DFT results

Calculations on a nearest-neighbor F_{i}–Ca_{Hf} pair in baddeleyite-type hafnium(IV) oxide (total magnetic moment 0 μB for q = -1 and 1 μB for q = -2) with HSE06 (remark: the same atoms are lower as another defect; a lower electronic state was found; it has rearranged away from the named sites; one charge is never the lowest (negative U); from an extrapolated curve; such values missed their lab check) yield a relaxation energy (charge -2, from the geometry of charge -1) of 4.27 eV and a Huang Rhys factor (charge -2, from the geometry of charge -1) of 120.

Calculations on an Er_{Ga} center in gallium(III) antimonide (GaSb) (1×10²⁰ cm⁻³ neutral defects, erbium relaxed off-site into a vacancy–interstitial-like configuration) with PBEsol (partly with r²SCAN force constants) + T-matrix and Boltzmann transport (remark: the same calculation in r2SCAN missed its lab check; from a small supercell, whose images affect the defect strongly; the host's gap nearly or wholly closes in this functional) yield a reduction of the lattice thermal conductivity at 300 K of 68 % and an added thermal resistivity at 300 K of 72 m K/kW.

Calculations on RuCl4 adsorbed on Ru(0001) precovered with 4.9 C2H5 per nm² (1.02 nm² cell) with r²SCAN+rVV10//rev-vdW-DF2 (remark: the same calculation in rev-vdW-DF2 missed its lab check on clean surfaces; the layer rearranges into a higher form than its reference, and a lower one may exist; it may split as it lands; the layer has a lower arrangement that the search missed; the search may have missed a lower arrangement of the layer; may be bound too weakly, as this method favours another spin) yield a change in adsorption energy from the clean surface (positive if weaker) of 1.97 eV.

With optB88-vdW//rev-vdW-DF2, we obtain for the reaction SiH3CH3* → CH3* + SiH3* on Si-terminated TaSi2(10-12) precovered with 7.9 CH3 per nm² (1.53 nm² surface supercell) (remark: the same calculation in rev-vdW-DF2 missed its lab check on clean surfaces' barriers; the surface itself rearranges; the layer rearranges into a lower form than its reference; an adsorbed state may be short-lived; the layer has a lower arrangement that the search missed; the barrier may be too high, as the path starts above the reactants' lowest state; counts from the reactant's rearranged layer; the top may be too high, as its layer is in a higher form than the reactant's; further bonds break past the saddle) an activation barrier from the adsorbed reactant of 2.17 eV.

With PBEsol, we obtain for RuSi [Pm-3m] (under a constant hydrostatic pressure of 8 GPa, in tension along [111], other stresses relaxed, stress and strain counted from the hydrostatic state) a true tensile stress (at 1% tensile strain) of 2.46 GPa, a true tensile stress (at 2.5% tensile strain) of 6.21 GPa, a true tensile stress (at 5% tensile strain) of 11.7 GPa and a true tensile stress (at 7.5% tensile strain) of 16.2 GPa.

With RPBE//r²SCAN+rVV10, we obtain for the reaction Cl(g) → Cl(surface) on initially adsorbate-free β-Si3N4(0001) surface in a rearranged configuration, carrying adsorbed Cl at 12.0/nm² (surface unit cell of 1.50 nm²) (remark: not checked against measurements; a rebuilt layer, which a real surface needn't reach; its edge-sharing tetrahedra may be unusually reactive) a mean reaction energy (from zero up to this coverage) of -2.49 eV.

Calculations on Ti–O bond cleavage in Ti(OH)3-OTi(OH)3 (a cluster model of TiO2) by HF2⁻ in aqueous solution (1 M etchant, no further explicit water, pathway beginning with the metal binding the incoming group) with LC-ωPBE-D3(BJ)/SMD//B3LYP-D4 (remark: this method missed its lab check; the metal has fewer neighbors than in many solids, so may react far more easily than its film; the metal may hold too few waters; with so few waters the barrier may be far off; ωB97M-V's barriers on metals are below measured ones; forms with a further bridge, which can be much lower, were left out) yield a Gibbs energy barrier at 25 °C (largest rise from the reactants or any minimum reached first) of 43.7 kJ/mol and a log10 of the Eyring rate per bond in s⁻¹ (25 °C, 1 mol/L of etchant) of 5.1.

With RPBE, we obtain for a single Sn adatom on bare TiC(100) (remark: the same calculation in r2SCAN+rVV10 missed its lab check on metal adatoms) an adsorption energy from the free atom (negative if bound) of -2.185 eV.